Relaxed structures from a DFT study of an O vacancy near the interface of HfO2 on Ga-terminated GaAs(001)

They can include metastable forms and reference structures, such as a clean host or a free molecule. Learned potentials proposed many of the starting structures, and made any amorphous part.

A periodic cell (As80Ga96H4Hf76O173), relaxed in HSE06:
429
Lattice="11.3358 11.3358 0 -11.3358 11.3358 0 0.2078 -0.655 27.7449" pbc="T T T"
Ga -5.833 8.326 0.229
Ga 5.538 8.328 0.223
Ga -7.998 10.871 0.173
Ga 3.394 10.871 0.18
Ga -3.031 11.704 0.23
Ga 8.303 11.706 0.285
Ga -0.262 3.097 0.43
Ga 2.529 5.561 0.445
Ga -5.423 14.022 0.426
Ga 5.921 14.026 0.439
Ga -0.279 14.4 0.37
Ga 2.498 16.907 0.446
Ga 0.375 19.525 0.545
Ga 0.416 8.172 0.564
Ga -2.648 5.602 0.784
Ga -2.656 16.922 0.763
As -4.151 9.785 1.528
As 7.194 9.784 1.555
As -7.002 12.624 1.638
As 4.226 6.902 1.74
As -9.677 9.838 1.747
As 1.692 9.836 1.747
As 4.35 12.627 1.654
As -1.402 12.719 1.748
As 4.199 18.238 1.746
As -1.402 1.406 1.782
As 1.369 4.106 1.922
As -4.183 4.167 1.944
As 1.342 15.421 1.893
As -4.183 15.488 1.935
As -1.201 7.063 2.012
As -1.216 18.388 1.999
Ga -5.544 11.184 3.062
Ga 5.799 11.186 3.081
Ga -11.21 11.266 3.088
Ga 0.132 11.256 3.07
Ga 2.92 14.011 3.146
Ga -5.647 5.618 3.222
Ga 5.702 5.611 3.221
Ga 2.921 8.355 3.239
Ga -2.75 8.543 3.168
Ga 8.592 8.532 3.18
Ga -8.403 14.006 3.157
Ga 2.901 19.697 3.238
Ga -2.753 2.746 3.311
Ga -2.747 14.062 3.29
Ga 0.106 5.58 3.408
Ga 0.098 16.902 3.388
As -4.17 7.05 4.57
As 7.169 7.042 4.578
As -6.976 9.818 4.564
As 4.367 9.815 4.573
As -1.288 9.896 4.58
As -9.831 12.633 4.588
As -4.185 12.6 4.596
As 1.5 12.63 4.579
As 7.154 12.605 4.608
As -7.019 15.472 4.599
As 4.308 15.472 4.594
As -1.287 21.228 4.588
As -1.353 4.154 4.725
As 1.552 6.997 4.732
As -1.359 15.477 4.713
As 1.537 18.325 4.722
Ga 0.108 2.712 6.048
Ga -2.797 5.611 6.048
Ga -5.579 8.427 6.018
Ga 0.08 8.444 6.042
Ga 5.761 8.423 6.025
Ga -8.41 11.21 6.007
Ga 2.923 11.21 6.002
Ga -2.724 11.258 6.031
Ga 8.613 11.257 6.038
Ga 0.106 14.043 6.042
Ga -5.574 14.06 6.007
Ga 5.755 14.064 6.007
Ga -2.795 16.935 6.048
Ga 0.078 19.773 6.046
Ga 2.958 5.549 6.088
Ga 2.951 16.886 6.082
As -1.347 7.014 7.434
As -4.154 9.833 7.424
As 7.182 9.831 7.429
As -6.989 12.644 7.411
As 4.343 12.642 7.407
As 1.516 15.459 7.446
As -1.351 18.343 7.436
As -1.313 1.322 7.478
As 1.519 4.126 7.451
As -4.184 4.156 7.467
As -6.968 6.997 7.466
As 4.37 6.997 7.474
As -9.828 9.825 7.479
As 1.507 9.829 7.479
As -1.314 12.656 7.476
As -4.181 15.487 7.473
Ga 2.97 2.732 8.841
Ga 0.076 5.559 8.813
Ga -2.768 8.417 8.849
Ga -5.569 11.249 8.844
Ga 5.764 11.249 8.842
Ga 2.968 14.065 8.837
Ga 0.076 16.89 8.812
Ga 0.084 -0.099 8.912
Ga -2.733 2.742 8.892
Ga -5.576 5.586 8.91
Ga 5.764 5.587 8.915
Ga -8.407 8.394 8.895
Ga 2.925 8.395 8.898
Ga 8.566 8.411 8.853
Ga 0.085 11.239 8.915
Ga -2.729 14.073 8.896
As 1.499 18.245 10.247
As 1.573 1.334 10.259
As 4.338 4.149 10.299
As -1.313 4.189 10.292
As 1.496 6.911 10.255
As -4.157 7.032 10.307
As 7.178 7.03 10.319
As -6.961 9.838 10.284
As -1.397 9.821 10.286
As 4.374 9.838 10.285
As 9.935 9.822 10.284
As -4.159 12.635 10.295
As 7.172 12.64 10.289
As 1.577 12.67 10.261
As -1.308 15.519 10.295
As 4.338 15.477 10.295
Ga 0.203 2.792 11.638
Ga 0.01 8.316 11.587
Ga 0.213 14.13 11.644
Ga 0.017 19.654 11.573
Ga 2.894 5.519 11.745
Ga -2.734 5.622 11.707
Ga -8.361 11.269 11.7
Ga 2.98 11.272 11.704
Ga -5.561 14.072 11.696
Ga 5.776 14.071 11.702
Ga 2.895 16.849 11.736
Ga -2.727 16.951 11.709
Ga -5.558 8.458 11.754
Ga 5.772 8.462 11.762
Ga -2.844 11.169 11.787
Ga 8.48 11.172 11.781
As -1.246 1.342 12.902
As -9.825 9.702 12.86
As 1.517 9.701 12.862
As -1.229 12.674 12.909
As -6.997 6.99 13.046
As -4.16 4.226 13.117
As 4.336 6.997 13.068
As -4.155 15.55 13.118
As -1.381 7.014 13.179
As -6.951 12.704 13.175
As 4.392 12.699 13.183
As -1.363 18.348 13.165
As 1.522 4.104 13.255
As 1.529 15.445 13.261
As -4.262 9.795 13.354
As 7.064 9.808 13.358
Ga -0.151 10.876 14.089
Ga 11.169 10.877 14.075
Ga -2.733 2.641 14.253
Ga -2.725 13.965 14.255
Ga 2.768 8.284 14.404
Ga 2.792 19.629 14.384
Ga 5.577 5.471 14.488
Ga 0.265 5.82 14.496
Ga 5.576 16.823 14.493
Ga 0.281 17.17 14.503
Ga 3.262 2.975 14.656
Ga -2.632 8.494 14.735
Ga 8.71 8.494 14.694
Ga -5.317 11.659 14.684
Ga 6.004 11.658 14.731
Ga 3.271 14.312 14.656
O -3.731 12.594 14.912
O 7.564 12.638 14.925
O -1.5 9.94 14.966
O 9.823 9.946 14.956
O 1.613 6.982 15.072
O 1.654 18.309 15.073
O 4.283 4.384 15.313
O 4.297 15.716 15.32
H -7.968 9.269 15.442
H 3.309 9.279 15.479
O -10.775 11.21 15.742
O 0.6 11.179 15.754
O -2.277 2.975 16.04
O -2.287 14.301 16.05
O 5.955 6.044 16.202
O -5.4 6.094 16.2
O 3.13 13.309 16.154
O -8.223 13.353 16.18
O -0.208 5.405 16.263
O -0.235 16.756 16.255
O -3.129 7.804 16.41
O 8.236 7.775 16.365
O -0.467 8.08 16.517
O 5.85 12.117 16.543
O -5.5 12.167 16.48
O -0.42 19.445 16.497
O 5.484 9.041 16.798
O -5.843 9.112 16.857
Hf -0.834 10.165 16.965
Hf 10.484 10.18 16.962
Hf -9.678 12.237 17.044
Hf -3.492 12.777 17.017
Hf 7.852 12.799 17.022
Hf 1.363 6.957 17.139
O 3.432 7.213 17.122
Hf 1.701 12.222 17.054
O 0.783 14.074 17.148
Hf 1.428 18.346 17.132
O 0.775 2.745 17.173
O -8.004 11.11 17.186
O -2.546 11.139 17.208
O 8.771 11.137 17.204
O 3.492 18.595 17.189
Hf -0.924 3.809 17.304
Hf 4.228 5.223 17.27
O 3.378 11.087 17.314
Hf -0.914 15.145 17.281
Hf 4.236 16.588 17.267
Hf 6.438 7.54 17.481
Hf -4.946 7.571 17.528
O 2.205 5.11 17.644
O 2.207 16.469 17.615
O 1.658 8.947 17.768
Hf 3.752 9.192 17.802
O 1.704 20.311 17.786
Hf -1.633 7.331 17.94
Hf -7.542 9.318 17.902
Hf -1.591 18.653 17.893
Hf -6.773 12.701 17.961
Hf 4.588 12.742 18.023
O 0.043 0.265 18.208
O 0.06 11.598 18.201
O -2.079 5.306 18.311
O -7.251 14.791 18.278
O 4.068 14.808 18.268
O -2.07 16.635 18.297
O -2.133 2.318 18.562
O -4.773 13.29 18.632
O 6.591 13.401 18.596
O -2.16 13.656 18.569
O -5.989 6.043 18.733
O 5.324 6.099 18.71
O -1.027 20.475 18.746
O -1.029 9.154 18.761
Hf 1.981 14.884 18.846
O 0.22 18.256 18.848
Hf 1.976 3.525 18.867
O 0.192 6.92 18.887
O -3.437 7.805 18.948
O 7.923 7.803 18.906
O -8.835 12.839 18.977
O 2.478 12.877 18.978
O -0.058 3.901 19.193
O -6.408 11.162 19.202
O -0.07 15.193 19.188
O 4.987 8.512 19.34
O -6.299 8.432 19.375
O 4.96 11.476 19.485
Hf 0.894 8.958 19.673
Hf 0.896 20.265 19.665
Hf -0.774 1.057 19.895
Hf -0.735 12.45 19.853
O -8.601 10.044 20.039
O 2.733 10.07 20.046
O 2.532 7.323 20.05
O 2.542 18.643 20.071
Hf -1.701 4.69 20.2
Hf -1.716 16.029 20.185
Hf -3.671 13.444 20.297
Hf 7.648 13.455 20.304
O 8.757 11.748 20.387
O -2.502 11.777 20.441
Hf 4.503 6.766 20.547
O 2.273 4.588 20.577
Hf -6.815 6.73 20.551
O 2.287 15.907 20.584
O 0.225 10.728 20.675
O 0.248 22.034 20.654
Hf -6.457 9.965 20.811
Hf 4.873 10.009 20.81
O -3.628 15.437 20.831
O -3.613 4.109 20.865
Hf -3.414 8.03 20.893
Hf 7.932 8.055 20.852
O 0.796 1.859 21.043
O -1.618 2.721 21.052
O -2.059 6.526 21.116
Hf -9.029 11.757 21.122
Hf 2.323 11.761 21.144
O 0.799 13.193 21.06
O -1.603 14.075 21.078
O -2.076 17.86 21.09
O 5.011 4.769 21.307
O 6.449 6.798 21.326
O -4.562 9.678 21.331
O 6.778 9.687 21.33
O 5.039 16.066 21.32
O -4.896 6.781 21.377
Hf 1.425 6.371 21.479
O 0.46 8.173 21.519
O -0.189 16.41 21.536
Hf 1.452 17.701 21.499
O 0.439 19.477 21.504
O -0.197 5.038 21.571
O -2.087 9.387 21.647
O 9.257 9.39 21.638
O -7.827 13.512 21.702
O 3.511 13.489 21.74
O -4.597 12.489 21.811
O 6.784 12.52 21.864
O -6.956 8.325 21.968
O 4.388 8.328 21.966
O -7.196 11.25 22.142
Hf 3.37 4.06 22.228
O 4.133 11.217 22.226
Hf 3.398 15.38 22.238
Hf -3.253 10.952 22.281
Hf 8.091 10.963 22.281
Hf -4.655 4.941 22.447
O 3.202 6.212 22.426
Hf -0.071 14.453 22.446
Hf -4.666 16.3 22.406
O 3.234 17.531 22.439
Hf -0.122 3.037 22.482
Hf -0.259 9.845 22.632
Hf -0.255 21.16 22.614
O -9.723 10.749 22.749
O 1.612 10.754 22.762
Hf -1.299 6.279 23.104
Hf -1.301 17.637 23.078
O 1.612 3.816 23.213
O -1.431 11.515 23.167
O 1.635 15.215 23.222
O -3.355 17.582 23.316
O -3.356 6.247 23.351
Hf -6.602 12.805 23.364
Hf 4.712 12.781 23.417
O 0.687 6.408 23.52
O -1.423 15.572 23.541
O 0.686 17.751 23.52
O -1.434 4.213 23.572
O -4.983 14.393 23.566
O 6.351 14.393 23.611
O -1.215 8.299 23.736
O -1.218 19.632 23.721
Hf -7.179 7.626 23.86
Hf 4.171 7.639 23.854
O 5.577 5.652 24.048
O 0.338 13.311 24.031
O 0.342 1.922 24.081
O -5.767 5.64 24.068
O -3.662 10.262 24.099
O 7.793 10.328 24.14
O 3.903 3.426 24.191
O 3.897 14.748 24.209
O -6.974 9.769 24.43
O 6.089 8.017 24.498
O 2.301 8.293 24.52
O 4.373 9.74 24.474
O -8.322 12.448 24.495
O 2.993 12.444 24.532
O 2.292 19.643 24.518
O -5.3 7.996 24.579
Hf -8.884 10.395 24.657
Hf 2.442 10.376 24.687
O 0.067 21.613 24.707
O 0.161 10.219 24.78
O -5.425 12.049 24.822
O 5.922 12.021 24.847
Hf 1.935 2.919 25.08
Hf -0.775 12.04 25.143
Hf 1.914 14.259 25.087
O 3.354 6.134 25.228
O 3.34 17.473 25.238
Hf -0.751 0.736 25.292
O -1.709 6.278 25.297
Hf -3.941 6.525 25.3
Hf 6.227 9.842 25.286
Hf -5.153 9.853 25.294
O -2.197 13.492 25.302
Hf -4.206 13.691 25.321
Hf 7.144 13.681 25.34
O -1.731 17.612 25.278
Hf -3.936 17.865 25.264
O -2.174 2.163 25.364
Hf 1.407 6.575 25.404
Hf 1.39 17.917 25.406
O -3.565 4.389 25.541
O -3.582 15.729 25.509
Hf -1.473 4.257 25.595
O 0.626 4.565 25.577
Hf -1.436 8.791 25.626
Hf -1.486 15.583 25.562
O 0.608 15.913 25.578
Hf -1.467 20.166 25.6
Hf 4.758 4.702 25.679
Hf 4.746 16.027 25.692
O -3.348 8.348 26.124
O 7.965 8.372 26.111
O 0.545 1.815 26.527
O 0.088 7.912 26.547
O -1.759 10.671 26.474
O 0.513 13.136 26.461
O 0.06 19.275 26.523
O -8.901 10.613 26.582
O 2.477 10.602 26.609
O 9.609 10.666 26.555
O -5.602 14.403 26.636
O 5.732 14.389 26.64
O 3.111 3.886 26.657
O -5.483 6.236 26.706
O 5.859 6.261 26.676
O 3.091 15.226 26.664
O -6.267 9.273 27.171
O 5.13 9.284 27.163
O -4.03 12.265 27.208
O 7.323 12.267 27.236
H -3.103 5.935 27.501
O 1.776 6.31 27.509
H -3.116 17.257 27.487
O 1.747 17.661 27.508
O -1.286 3.762 27.606
O -1.31 15.076 27.573
